## H4O16Si9 [#82]
r2SCAN+rVV10 results
theoretical energy band gap: 6.81 eV